Simulation summary

[transition-state theory on optB88-vdW//r2SCAN+rVV10 (no better than guessing on published processes)] bare Ru(0001) versus amorphous SiO2 with 4.1 OH per nm², initial uptake of RuO4 after the inhibitor butyl(dimethylamino)dimethylsilane (100 Pa; a layer with a one-molecule gap in each cell wherever it stays), precursor at 10 Pa (remark: r2SCAN+rVV10 missed its lab check on sticking probabilities; first steps on ideal surfaces, not a film's selectivity; one patch of a glass that a learned potential made; the slab has a lower form; this approach missed its lab check on selectivity; uptake on Ru(0001) may be too high; uptake on SiO2 may be too high): log10 of the uptake selectivity for Ru(0001) over SiO2 (ratio of rates) at 150 °C = 9.8, log10 of the uptake selectivity for Ru(0001) over SiO2 (ratio of rates) at 250 °C = 8.8